* Zr3RuRh2 (space group P-3m1): DFT (LDA) (remark: doubtful: it includes the strain energy of another functional's geometry) energy of formation -0.7 eV/atom
* C6Ge2SiSn3 (space group P1): DFT-r2SCAN energy of formation 0.8 eV/atom
* NiY2Zn (space group P4/mmm): DFT-HSE06 (remark: doubtful: it includes the strain energy of another functional's geometry) energy of formation -0.4 eV/atom
* Sc10Ga3As3 (space group P-62m): DFT-r2SCAN energy of formation -1.0 eV/atom
* Cu2SiTe4 (space group I-42m): DFT (LDA) (remark: doubtful: it includes the strain energy of another functional's geometry) energy of formation 0.0 eV/atom
* C2SnTi6Tl (space group Fm-3m): DFT-PBEsol energy of formation -0.6 eV/atom
* CMo3P (space group Cmcm): DFT-r2SCAN energy of formation -0.3 eV/atom
* ZrPtGe (space group Pnma): optB88-vdW (remark: doubtful: it includes the strain energy of another functional's geometry) energy of formation -1.0 eV/atom
* BaMgPt2Al (space group I-4m2): DFT-HSE06 (remark: doubtful: it includes the strain energy of another functional's geometry) energy of formation -0.9 eV/atom
* AgInSeTe (space group Pc): DFT-HSE06 energy of formation -0.5 eV/atom
* GePb3Si4Y6 (space group P1): DFT-PBEsol energy of formation -0.6 eV/atom
* AsHfSbZr (space group P-6m2): rev-vdW-DF2 (remark: doubtful: it includes the strain energy of another functional's geometry) energy of formation -0.9 eV/atom
* Au2Ba3CaCl2O4 (space group Pm): SevenNet-0 (machine-learned potential) energy of formation -2.1 eV/atom
* Br5InK4 (space group I4/m): DFT (LDA) (remark: doubtful: it includes the strain energy of another functional's geometry) energy of formation -1.7 eV/atom
* Al8In (space group I4/mmm): SevenNet-0 (machine-learned potential) energy of formation 0.1 eV/atom
* GePtSiTi2 (space group Pmc2_1): GAM energy of formation -0.8 eV/atom
* BaGa2Ni3 (space group P-1): SOGGA (remark: doubtful: it includes the strain energy of another functional's geometry) energy of formation -0.3 eV/atom
* In2S2Se2Zn (space group Cmm2): DFT-PBEsol energy of formation -0.6 eV/atom
* Np2Rh2In (space group P4/mbm): MACE-MPA-0 (machine-learned potential) energy of formation -0.3 eV/atom
* Ga2GeMgO6 (space group C2/c): r2SCAN+D3(BJ) energy of formation -2.1 eV/atom
* MnFeCo2 (space group I-4m2): AM05 (remark: doubtful: it includes the strain energy of another functional's geometry) energy of formation 0.1 eV/atom
* Ag3Pt2 (space group P4_2/m): DFT-PBEsol energy of formation 0.0 eV/atom
* Cr3V4 (space group Cm): SevenNet-l3i5 (machine-learned potential) energy of formation -0.1 eV/atom
* Ag2Cu6Ni3Rh (space group I4mm): SevenNet-0 (machine-learned potential) energy of formation 0.1 eV/atom